compound	symmetry	functional	result
PtBr	R-3m	r2SCAN+rVV10 shifted to the HSE06 gap	refractive index at long wavelengths 3.85; electronic permittivity 14.8; refractive index at 589 nm 4.33; birefringence at long wavelengths 0.586; birefringence at 589 nm 0.288; onset of direct absorption at 1 per μm 1.37 eV
dichromium trisulfide	R$\bar{3}$c	r2SCAN shifted to the HSE06 gap	refractive index at long wavelengths 3.26; electronic permittivity 10.6; refractive index at 589 nm 4.35; birefringence at long wavelengths 0.060; birefringence at 589 nm 0.569; onset of direct absorption at 1 per μm 1.81 eV
Li2SmSbS4	P2/m	r2SCAN shifted to the HSE06 gap	refractive index at long wavelengths 2.80; electronic permittivity 7.86; refractive index at 589 nm 3.13; birefringence at long wavelengths 0.187; birefringence at 589 nm 0.276; onset of direct absorption at 1 per μm 2.50 eV
C$_{6}$H$_{6}$BrClKNO$_{3}$S	P2$_{1}$/c	r2SCAN+rVV10 shifted to the HSE06 gap	refractive index at long wavelengths 1.77; electronic permittivity 3.12; refractive index at 589 nm 1.81; birefringence at long wavelengths 0.124; birefringence at 589 nm 0.140; Abbe number 27
fergusonite LuNbO4	C2/c	r2SCAN shifted to the HSE06 gap	refractive index at long wavelengths 2.13; electronic permittivity 4.54; refractive index at 589 nm 2.18; birefringence at long wavelengths 0.119; birefringence at 589 nm 0.130; Abbe number 37
NbOI2Cl	C2	r2SCAN+rVV10 shifted to the HSE06 gap	refractive index at long wavelengths 2.55; electronic permittivity 6.48; refractive index at 589 nm 3.20; birefringence at long wavelengths 0.225; birefringence at 589 nm 0.544; onset of direct absorption at 1 per μm 2.01 eV
LaCuS$_{2}$	P2$_{1}$/c	r2SCAN shifted to the HSE06 gap	refractive index at long wavelengths 2.76; electronic permittivity 7.59; refractive index at 589 nm 3.07; birefringence at long wavelengths 0.099; birefringence at 589 nm 0.204; onset of direct absorption at 1 per μm 2.27 eV
Fr2NpBr6	Fm-3m	r2SCAN+rVV10 shifted to the HSE06 gap	refractive index at long wavelengths 1.83; electronic permittivity 3.34; refractive index at 589 nm 1.87; Abbe number 27; onset of direct absorption at 1 per μm 3.42 eV; calculated onset above band gap 0.16 eV
CuSnH$_{2}$F$_{8}$	P$\bar{1}$	r2SCAN+rVV10 shifted to the HSE06 gap	refractive index at long wavelengths 1.44; electronic permittivity 2.07; refractive index at 589 nm 1.45; birefringence at long wavelengths 0.085; birefringence at 589 nm 0.088; Abbe number 96
Ba4TiP4	P42/nmc	r2SCAN+rVV10 shifted to the HSE06 gap	refractive index at long wavelengths 2.87; electronic permittivity 8.24; refractive index at 589 nm 3.35; birefringence at long wavelengths 0.086; birefringence at 589 nm 0.532; onset of direct absorption at 1 per μm 1.45 eV
RbInBr$_{2}$	Pmmn	r2SCAN+rVV10 shifted to the HSE06 gap	refractive index at long wavelengths 1.96; electronic permittivity 3.84; refractive index at 589 nm 2.06; birefringence at long wavelengths 0.084; birefringence at 589 nm 0.145; Abbe number 11
BaSr$_{2}$(AsO$_{4}$)$_{2}$	R$\bar{3}$m	r2SCAN shifted to the HSE06 gap	refractive index at long wavelengths 1.78; electronic permittivity 3.16; refractive index at 589 nm 1.80; birefringence at long wavelengths 0.013; birefringence at 589 nm 0.013; Abbe number 56